First-principles data

compound, space group, method, result
Sr2Ni2Sb2N, P-1, WC, calculated band gap 0.00 eV
Rb2KNaCu2As2, Pm, PBEsol, bulk modulus 21 GPa